{"compound": "Bi2GeO5", "space_group": "Cmc2_1", "method": "ensemble Monte Carlo (on r²SCAN's valleys corrected by HSE06)", "electron drift velocity reduction from E_peak to 2E_peak (T = 600 K) [%]": 21, "maximum electron drift velocity (T = 600 K) [10⁷ cm/s]": 0.839, "field required for 90% of maximum electron velocity at 600 K [kV/cm]": 900, "Monte Carlo electron mobility along the field at 600 K [cm²/Vs]": 10, "electric field at peak electron drift velocity at 600 K [kV/cm]": 1300, "ensemble-averaged electron energy at a field of 100 kV/cm and a lattice temperature of 600 K [eV]": 0.080}